Within DFT-r2SCAN, CsBiMo2O8 [Pccm, #49] is found to have an electron self-trapping energy of 0.67 eV, a depth of the self-trapped electron's level of 1.60 eV and a self-trapping energy of an electron on a metal or metalloid of 0.67 eV.
Within DFT-r2SCAN, RbTeOF5 [P1, #1] is found to have a bulk modulus of 16 GPa.
Nb2MoO3 [P4/mmm] was studied in DFT-PBEsol, where its shear modulus equals 131 GPa and its Young's modulus equals 338 GPa.
Within DFT-r2SCAN, a neutral N vacancy in Be3AlN3 [P63/mmc] is found to have a change of the net moment by a vacancy of 1 μB.